DFT results

When monoclinic Bi$_6$HfO$_{16}$P$_2$ (C2, no. 5) is calculated with DFT (r2SCAN), the static dielectric constant is 34.7.